First-principles data

Within revTPSS, hexagonal Ru6AgNi in P-6m2 is found to have a D(E) averaged from about 0.2 eV below to about 0.2 eV above E_F of 1.506 states/eV per atom.

orthorhombic Cu3PSb in Pmm2 was studied in r2SCAN (remark: doubtful), where its D(E) averaged from about 0.2 eV below to about 0.2 eV above E_F equals 0.331 states/eV per atom.

Within PW91, orthorhombic ordered Mo0.5W0.5 in Cmm2 is found to have a D(E) averaged from about 0.2 eV below to about 0.2 eV above E_F of 0.555 states/eV per atom.

tetragonal ordered Al0.75In0.25 in I4/mmm (under biaxial strain of +2% in the (001) plane, other dimensions fixed) was studied in RPBE, where its D(E) averaged from about 0.2 eV below to about 0.2 eV above E_F equals 0.469 states/eV per atom, its average v_F equals 13.40 10⁵ m/s, its strain energy per atom equals 5.350 meV/atom and its mean in-plane stress (negative in compression) equals 2.087 GPa.

Within r2SCAN, PtPdSi2 in Pmn21 (+1% uniaxial strain along [100]) is found to have a D(E) averaged from about 0.2 eV below to about 0.2 eV above E_F of 0.228 states/eV per atom.

Within PBEsol, monoclinic CoNiGeSi in P21/m is found to have a D(E) averaged from about 0.2 eV below to about 0.2 eV above E_F of 0.378 states/eV per atom.

hexagonal NaBa3N in P63/mmc was studied in r2SCAN, where its D(E) averaged from about 0.2 eV below to about 0.2 eV above E_F equals 0.672 states/eV per atom.

MoCrC2 in P63/mmc (+1% biaxial strain in the (0001) plane) was studied in LAK (remark: doubtful: the average over energy may be far from the value at the Fermi level itself, and can even change the other way), where its D(E) averaged from about 0.2 eV below to about 0.2 eV above E_F equals 0.297 states/eV per atom.